Q: What does r2SCAN+rVV10 give for the (100) KLa(O₂)₂ surface [No. 12]?
A: The ionisation potential from a semi-local functional is 5.16 eV and the E_vac − E_CBM (semilocal DFT) is 1.46 eV.